| Formula | Space group | System | Theory | Remark | Result |
|---|---|---|---|---|---|
| fully OH-covered Si-face 4H-SiC(0001) surface (one OH on each surface Si) | - | band of the Si-O stretch of OH bonded to Si (mixed with the motion of the slab's own bonds; 2 modes per cell) at the reacting site before the step O-H* + SiMe3(NMe2) → O-SiMe3* + HNMe2, lateral cell size 1.0 nm² | rev-vdW-DF2 | an idealized termination | intensity-weighted centroid of the harmonic frequencies 834 cm^-1 |
| freestanding HfO2 membrane with (011) faces and 8 cation layers, derived from the polar oIII polymorph (Pca2_1) | - | polar axis c, with 1 × (O²⁻ added on the positive face and O²⁻ taken off on the negative face) per 37 Å² cell | r2SCAN+rVV10 | not checked against measurements; it may have no barrier to the lower form; only metastable | average cation Bader charge in cation layer 1 (counted from the positive polar surface) 2.55 e; average cation Bader charge in cation layer 2 (counted from the positive polar surface) 2.62 e; average cation Bader charge in cation layer 3 (counted from the positive polar surface) 2.66 e; average cation Bader charge in cation layer 4 (counted from the positive polar surface) 2.66 e; average cation Bader charge in cation layer 5 (counted from the positive polar surface) 2.66 e; average cation Bader charge in cation layer 6 (counted from the positive polar surface) 2.64 e |
| pristine Ru(0001) | - | trimethylamine adsorbed, surface cell area 1.01 nm², p = 10 Pa | transition-state theory on optB88-vdW//r2SCAN+rVV10 | not checked against measurements | log10 of the equilibrium fractional coverage by the intact molecule at 250 °C, ignoring reactions -0.7 |
| clean TiN (100) facet | - | reaction Ru(tmm)(CO)3 → Ru(tmm)(CO)2* + CO* (Ru(tmm)(CO)3 = tricarbonyl(trimethylenemethane)ruthenium) at a full inhibitor layer of trimethoxy(propyl)silane (bound by Si(nPr)(OMe)3 → SiC5H13O2* + CH3O*; 1.7 per nm²), surface cell area 1.78 nm², p = 10 Pa | transition-state theory on optB88-vdW//r2SCAN+rVV10 | not checked against measurements; its electronic state is in doubt; no saddle was found; the product can fall back, so it assumes a further step that takes 1 s; the products lie above the transition state; with estimated vibrations | log10(net TOF / s⁻¹) at 150 °C, without competing reactions -14.0; log10(net TOF / s⁻¹) at 250 °C, without competing reactions -13.9; log10(net TOF / s⁻¹) at 350 °C, without competing reactions -13.9 |
| amorphous SiO2 surface bearing 4.1 OH groups per nm² | - | H2 adsorbed on a full inhibitor layer of HCOOH (bound by HCOOH + OH* → CHO2* + H2O; 4.1 per nm²), surface cell area 1.45 nm², p = 10 Pa | transition-state theory on rev-vdW-DF2//r2SCAN+rVV10 | r2SCAN+rVV10 missed its lab check on layers' densities and losses; one patch of a glass that a learned potential made; the slab has a lower form | log10 of the equilibrium fractional coverage by the intact molecule at 250 °C, ignoring reactions -7.6 |
| the gas-phase reaction Si(OCH3)3(CH2CH2CH3) + HOSiH2OSiH2OH → Si(OCH3)2(CH2CH2CH3)(OSiH2OSiH2OH) + CH3OH | - | second reactant: a molecular model of a pair of neighbouring silanols; surface modeled: silica | PW6B95-D3(BJ)//ωB97X-D3(BJ) | not checked against measurements | 298 K reaction enthalpy -45.0 kJ/mol |
| amorphous InGaZnO4 | - | 13 non-hydroxyl O atoms (those within 4 Å of the defect) at interstitial H (charge +1; as a hydroxyl; nearest metals Zn at 2.4 Å, In at 2.7 Å, In at 2.9 Å, Zn at 2.9 Å and In at 2.9 Å) | r²SCAN | not checked against measurements; a learned potential made the glass; includes a lasting rearrangement of the glass; without the cell's charged background, about 0.2 eV higher per unit of positive charge | initial-state ⟨EB(defect) − EB(no defect)⟩ for the O 1s level of the same atoms -0.05 eV |
| polar orthorhombic (Pca21) HfO2 with Mg on 3.12% of the cation sites and compensating vacancies on 1.56% of the O sites | - | (111) film at +1% biaxial strain, one quasi-random Hf31MgO63 cell, uniform polarization reversal with oxygen crossing the cation planes, through Pbcm | LDA | the same calculation in r2SCAN+rVV10 missed its lab check; real films switch at far lower fields | homogeneous-switching coercive field from the path's steepest slope, forward 20.5 MV/cm; intrinsic switching field from the maximum slope of the energy path, backward 18.8 MV/cm |
| monoclinic P21/c HfO2 with 6.25% cation-site Gd doping and 1.56% of O sites vacant for charge compensation | - | Hf30Gd2O63 SQS supercell, one configuration, matched to the polar phase's (111) plane at 0% biaxial strain, own lowest-energy orientation | r2SCAN+rVV10 | the monoclinic phase is strongly distorted | density ρ 9.839 g/cm^3; effective frequency of the polar phonons 267 cm^-1 |
| F-43m SiGe host with gallium incorporated at 3.7% of the silicon lattice positions (8.7×10²⁰ cm⁻³) | - | ordered alloy, periodically repeated neutral dopants, lattice constants fixed at the undoped r2SCAN values | r²SCAN | the same calculation in HSE06 missed its lab check | relative spin-orbit correction to the hole conductivity mass (host bands held rigid, equal hole density) 8 % |
| gas-phase formation of TiClF3 and SiCl3F from TiF4 and SiCl4 via ligand exchange | - | - | PW6B95-D3(BJ)//ωB97X-D3(BJ) | not checked against measurements | enthalpy of the singlet transition state relative to the separated reactants at 298 K 72.3 kJ/mol |
| an isolated pair of neutral Ga and Au atoms | - | lowest electronic state found, head-on collision, by centre-of-mass energy | scalar-relativistic Hartree-Fock | not checked against measurements | r_min(E = 1 eV) 1.951 Å; r_min(E = 3 eV) 1.837 Å; r_min(E = 10 eV) 1.638 Å; r_min(E = 30 eV) 1.415 Å; r_min(E = 100 eV) 1.153 Å; r_min(E = 300 eV) 0.909 Å |
| SiHOH* → SiOH* + H* on the Si-terminated Mo5Si3(110) surface | - | - | r2SCAN+rVV10//rev-vdW-DF2 | the same calculation in rev-vdW-DF2 missed its lab check; the barrier may be too low, as DFT didn't follow the whole path | forward activation barrier from the adsorbed reactant 0.39 eV |
| diamond cubic Si | Fd-3m, #227 | silicon-boron pair (Si_i–B_Si), charge 0, spin 1/2, about Cs symmetry, nucleus: B with 4 Si at 1.98 to 2.14 Å, part of the defect and with the most spin | HSE | this charge is never the stable one; in a test radical the isotropic part was over 25% off the all-electron value | boron-11 hyperfine tensor eigenvalue closest to zero 14.2 MHz; ¹¹B principal hyperfine component A2 (intermediate in magnitude) 14.3 MHz; largest-magnitude principal value of the ¹¹B hyperfine tensor 78.0 MHz; core-polarization contribution to the ¹¹B isotropic hyperfine coupling constant -30.7 MHz |
| bare W(110) | - | reaction Hf(NO3)4 → HfN4O12* (with its ring open) at a full inhibitor layer of (dimethylamino)trimethylsilane (bound by SiMe3(NMe2) → SiC5H14N* + ½ H2; 2.0 per nm²), less one molecule per cell,, 1.48 nm² cell, gas at 10 Pa | transition-state theory on r2SCAN+rVV10 | not checked against measurements; an upper limit; other bonds change too; with estimated vibrations | log10(net TOF / s⁻¹) at 150 °C, without competing reactions 4.1; log10(net TOF / s⁻¹) at 250 °C, without competing reactions 4.0; log10(net TOF / s⁻¹) at 350 °C, without competing reactions 4.0 |
| product complex of the gas-phase oxygen transfer MoO2I2 + CO → MoOI2 + CO2 | - | singlet state | ωB97X-D3(BJ) | spin-contaminated | Mo–O distance (bond broken in the reaction) 2.36 Å; Mo–O Mayer BO (bond cleaved in the reaction) 0.15; distance between the C and O atoms that become bonded in the reaction 1.18 Å; MBO(C–O) for the bond formed during the reaction 1.77 |